DFT results

- α-cristobalite SiO2(101) slab with single (Q3) silanols at a coverage of 4.9 nm⁻², O atom (in CH3O3Zn; bonded to O and Zn; accepting an H bond from O) of the adsorbed product of the step O-ZnMe* + O3 → O-Zn(OOOMe)* (earlier: ZnMe2 binds at O-H and loses Me as CH4), surface coverage 0.61 nm⁻²: r2SCAN ΔSCF on r2SCAN+rVV10 geometries (remark: its lab check passed, but had no case like this; the product may have lower forms) ΔBE_initial(O 1s) vs. substrate peak 0.54 eV